First-principles data

crystal & symmetry & functional & result \\
\hline
Cs2UI6 & Fm-3m & r2SCAN+U & shortest U–I bond length 3.02 Å; shortest Cs–I bond length 4.27 Å \\
AgAuZn & P6$_{3}$/mmc & r2SCAN & shortest Au–Zn bond length 2.59 Å; closest Ag–Ag contact distance 2.81 Å \\
La2Cu & I4/mmm & r2SCAN & shortest La–Cu bond length 3.15 Å \\
TiTaNb$_{4}$ & C2/m & r2SCAN & closest Nb–Nb contact distance 2.80 Å; shortest Ta–Nb bond length 2.85 Å; shortest Ti–Nb bond length 2.87 Å \\
SrCa$_{2}$Pd$_{9}$ & R-3m & r2SCAN & closest Pd–Pd contact distance 2.68 Å; shortest Ca–Pd bond length 3.07 Å; shortest Sr–Pd bond length 3.11 Å \\
Cs2PbI2Br2 & I4/mmm & r2SCAN+rVV10 & shortest Pb–Br bond length 2.93 Å; shortest Pb–I bond length 3.20 Å; shortest Cs–I bond length 3.79 Å \\
Pt$_{3}$Cu$_{3}$In$_{2}$ & Pmmm & r2SCAN & shortest Cu–In bond length 2.74 Å; shortest Pt–Cu bond length 2.74 Å; shortest Pt–In bond length 2.75 Å \\
La$_{2}$RhIrIn$_{4}$ & Amm2 & r2SCAN & shortest La–Rh bond length 2.71 Å; shortest La–Ir bond length 2.81 Å; shortest Ir–In bond length 2.82 Å; shortest Rh–In bond length 2.83 Å \\
Ac$_{2}$TeSF$_{2}$ & P-3m1 & r2SCAN & shortest Ac–F bond length 2.54 Å; shortest S–F bond length 3.18 Å; shortest Ac–Te bond length 3.46 Å \\
La$_{4}$InSi & P2$_{1}$/m & r2SCAN & shortest La–Si bond length 2.99 Å; shortest La–In bond length 3.34 Å \\
BiZr$_{3}$F$_{15}$ & P-1 & r2SCAN & shortest Zr–F bond length 1.99 Å; shortest Bi–F bond length 2.28 Å \\
Ca$_{2}$Pd$_{2}$Zn & C2/c & r2SCAN & shortest Pd–Zn bond length 2.56 Å; shortest Ca–Pd bond length 3.00 Å \\
Sr$_{2}$Ag$_{4}$In$_{3}$ & Cmce & r2SCAN & shortest Ag–In bond length 2.85 Å; shortest Sr–Ag bond length 3.24 Å \\
NiSnSe4 & C2/m & r2SCAN+rVV10 & shortest Ni–Se bond length 2.43 Å; shortest Sn–Se bond length 2.67 Å \\
Sr$_{2}$Rh$_{2}$Br & P6$_{3}$/mmc & r2SCAN+rVV10 & closest Rh–Rh contact distance 2.47 Å; shortest Sr–Rh bond length 3.17 Å; shortest Sr–Br bond length 3.36 Å \\
NaNi$_{3}$O$_{6}$ & C2/m & r2SCAN+U & shortest Ni–O bond length 1.84 Å; shortest Na–O bond length 2.38 Å \\